Simulation summary

PBEsol run on PtNiCu6 (P4/mmm) finished: N(E) within ~0.2 eV of EF = 0.491 states/eV per atom, Hill-averaged shear modulus GH = 64.69 GPa, Hill Young's modulus EH = 175.0 GPa, c11 = 237.7 GPa, c12 = 170.9 GPa, c13 = 183.0 GPa
rigid-ion Morse (force field) run on GeO8SiZr2 (Cmm2) (remark: without LO-TO splitting) finished: highest phonon wavenumber at q = 0 (without LO–TO splitting) = 1012 cm⁻¹
PBE run on FeNiO6Ti2 (R3), ε_biax = +2% in the (0001) plane, all other strains zero (remark: doubtful) finished: strain energy = 16.46 meV/atom
PBE run on Ge2PbSi (P3m1) finished: total DOS at the Fermi energy = 0.226 states/eV per atom, average electron speed at the Fermi level = 4.152 10⁵ m/s
PBE run on AgAl4Mn2Ni (Pmmm) finished: formation energy per atom = -0.3 eV/atom
AM05 run on α-N4Si3 (remark: doubtful) finished: harmonic mean of the directional hole effective masses = 1.394 mₑ
PBE run on O4ScTa (P21/c) finished: ⟨dNN⟩ (Sc site, 8-fold coordination) = 2.419 Å
LDA run on AsGa2P (Pmm2) finished: atomic volume = 21 Å³ per atom
PET-MAD-S 1.6 (machine-learned potential) run on GaSbSe2Te, freestanding sheet, biaxially strained in plane by +3% finished: lowest Γ-point phonon frequency excluding acoustic modes (imaginary reported as negative) = -27.09 cm⁻¹
PBEsol run on CsKS (F-43m) (remark: without LO-TO splitting) finished: highest phonon wavenumber at q = 0 (without LO–TO splitting) = 144 cm⁻¹
PBEsol run on Ni2GeSi (P21), -1.2% biaxial strain in the (001) plane finished: distance from Si to its farthest first-shell neighbor = 2.923 Å, relative change in the (001) interplanar spacing = 1.949 %
r2SCAN run on BiSeTeTl (C2/m) (remark: doubtful: it includes the strain energy of another functional's geometry) finished: formation energy per atom = -0.4 eV/atom
PBEsol run on Co10NiPd5 (Pm) finished: atomic volume = 12 Å³ per atom
PBEsol run on MgO2Zn (P3m1), -2% strain applied along the [0001] axis finished: a = 3.289 Å, c-axis lattice parameter = 5.027 Å, crystal density = 4.291 g cm⁻³, mean nearest-neighbour (NN) spacing = 1.972 Å, minimum first-shell distance around O = 1.964 Å, distance from O to its farthest first-shell neighbor = 1.987 Å
PBEsol run on NbTi (Cmmm) finished: atomic volume = 17 Å³ per atom
HSE06 run on MoO12W3 (Pmm2), -1.5% strain applied along the [010] axis finished: calculated energy band gap = 1.5 eV